Calculated properties

According to SevenNet-l3i5 (machine-learned potential), a Cl-on-O substitution in tetragonal spinel CuO4Rh2 (substitution level 1/16) has a substitution energy of 1.31 eV.